Calculated properties

[PBEsol] AuNb₄ (001) (space group No. 12), thickness t = 5.4 Å: surface energy σ = 2.27 J m⁻²
[LAK] InAlBSb3 (space group Imm2): near-Fermi-level density of states (DOS, window half-width ≈ 0.4 eV) = 0.054 states/eV per atom